crystal  symmetry  case  method  remark  result
IrPt2S6  C2/m  neutral Pt vacancy defect, 27-site supercell, all Δμ = 0 relative to the elemental phases  LDA  doubtful: it includes the strain energy of another functional's geometry  formation energy 3.11 eV
CsTlZn2Sb2  P-3m1  (11-20) surface, 11.3 Å film  HISS  -  electron affinity 2.95 eV
Ta2NbWC4  P4mm  (110) facet, slab thickness = 8.8 Å  PET-OMAD-S (machine-learned potential)  -  surface energy 1.42 J/m2
Zr2ZnN  R-3m  (11-20) surface, 9.8 Å film  PBEsol  -  density of states within about 0.2 eV of the Fermi level 0.589 states/eV per atom
In5Ga2AsSb6  P1  neutral Sb vacancy (site 1 of 6), 28-atom cell, from the pure elements  SG4  doubtful: it includes the strain energy of another functional's geometry  formation energy 2.52 eV
TlPS3  Immm  (110) surface, 20.5 Å film  HSE06  -  surface energy 0.03 J/m2
BaPbF6  R-3m  neutral F vacancy, 24-atom cell, from the pure elements  PBEsol+D3(BJ)  doubtful: it includes the strain energy of another functional's geometry  formation energy 2.95 eV
CdGePAs  C2  Al substituting for Ge, 1 in 10  PET-OMAD-S (machine-learned potential)  -  substitution energy -0.60 eV
MgPt2Si2  C2/m  (010) facet, slab thickness = 6.8 Å  HSE06  -  work function 4.56 eV
ScZrRuGa  P4mm  (110) facet, slab thickness = 9.2 Å  HSE06  -  calculated band gap 0.00 eV
Pb4Cd2S3Se3  C2/m  (010) facet, slab thickness = 18.5 Å  LDA  -  ionization potential 4.61 eV
Zr2W2C3  R-3m  -  PBEsol  -  calculated band gap 0.00 eV